Simulation summary

glassy Se0.72As0.17In0.11 by r²SCAN+rVV10 (remark: a learned potential made the glass) => density 4.708 g/cm³, E 18.3 GPa, mean bond length 2.519 Å, energy of formation ΔE_f -0.140 eV atom⁻¹
glassy Zr0.65W0.35O2.35 by r²SCAN+rVV10 (remark: a learned potential made the glass) => density 5.753 g/cm³, E 86.0 GPa, mean cation coordination number 5.96, mean bond length 2.042 Å, energy of formation ΔE_f -3.05 eV atom⁻¹
melt-quenched amorphous Co0.65B0.2Si0.15 by r2SCAN meta-GGA (remark: a learned potential made the glass) => density 7.594 g/cm³, ⟨CN⟩ 11.8, mean bond length 2.392 Å, energy of formation ΔE_f -0.0915 eV atom⁻¹
glassy Hf0.64Al0.18Zr0.18O1.91 by r²SCAN+rVV10 (remark: a learned potential made the glass) => density 7.956 g/cm³, E 161 GPa, mean cation coordination number 6.22, mean bond length 2.077 Å, energy of formation ΔE_f -3.63 eV atom⁻¹
glassy S0.76Sb0.14Se0.1 by r²SCAN+rVV10 (remark: a learned potential made the glass) => density 2.960 g/cm³, E 12.5 GPa, mean bond length 2.271 Å, energy of formation ΔE_f 0.0123 eV atom⁻¹
amorphous Ge50Si27La23 oxide by r²SCAN+rVV10 (remark: a learned potential made the glass) => density 4.229 g/cm³, E 64.2 GPa, mean cation coordination number 4.86, mean bond length 1.992 Å, energy of formation ΔE_f -2.52 eV atom⁻¹
glassy Sr0.39Ta0.31Zr0.3O1.77 by r²SCAN+rVV10 (remark: a learned potential made the glass) => density 5.894 g/cm³, E 78.7 GPa, mean cation coordination number 6.33, mean bond length 2.279 Å, energy of formation ΔE_f -3.37 eV atom⁻¹
glassy gallium oxide by r²SCAN+rVV10 (remark: a learned potential made the glass) => density 5.257 g/cm³, E 115 GPa, mean cation coordination number 4.60, mean bond length 1.892 Å, energy of formation ΔE_f -2.00 eV atom⁻¹
amorphous Si oxynitride with 45% N by r²SCAN+rVV10 (remark: a learned potential made the glass) => density 2.636 g/cm³, E 146 GPa, mean cation coordination number 3.99, mean bond length 1.689 Å, energy of formation ΔE_f -1.97 eV atom⁻¹
glassy Y0.9Al0.05Zr0.05Ox by r²SCAN+rVV10 (remark: a learned potential made the glass) => density 5.047 g/cm³, E 117 GPa, mean cation coordination number 6.00, mean bond length 2.260 Å, energy of formation ΔE_f -3.79 eV atom⁻¹
glassy silicon magnesium oxynitride (Si0.91Mg0.09O1.228N0.454) by r²SCAN+rVV10 (remark: a learned potential made the glass) => density 2.673 g/cm³, E 129 GPa, mean cation coordination number 4.04, mean bond length 1.704 Å, energy of formation ΔE_f -2.37 eV atom⁻¹
glassy silicon calcium oxynitride (Si0.62Ca0.38O1.219N0.268) by r²SCAN+rVV10 (remark: a learned potential made the glass) => density 2.812 g/cm³, E 91.3 GPa, mean cation coordination number 4.83, mean bond length 2.027 Å, energy of formation ΔE_f -2.80 eV atom⁻¹
amorphous Hf50Sc50 oxide by r²SCAN+rVV10 (remark: a learned potential made the glass) => density 6.921 g/cm³, E 140 GPa, mean cation coordination number 6.10, mean bond length 2.107 Å, energy of formation ΔE_f -3.78 eV atom⁻¹
amorphous Si61Sr20Al19 oxide by r²SCAN+rVV10 (remark: a learned potential made the glass) => density 2.847 g/cm³, E 64.4 GPa, mean cation coordination number 4.55, mean bond length 1.941 Å, energy of formation ΔE_f -3.12 eV atom⁻¹
glassy zirconium silicon oxynitride (Zr0.93Si0.07O1.24N0.507) by r²SCAN+rVV10 (remark: a learned potential made the glass) => density 5.370 g/cm³, E 135 GPa, mean cation coordination number 5.99, mean bond length 2.129 Å, energy of formation ΔE_f -2.99 eV atom⁻¹
glassy aluminum hafnium lanthanum oxynitride (Al0.44Hf0.4La0.16O1.48N0.146) by r²SCAN+rVV10 (remark: a learned potential made the glass) => density 6.539 g/cm³, E 133 GPa, mean cation coordination number 5.62, mean bond length 2.100 Å, energy of formation ΔE_f -3.32 eV atom⁻¹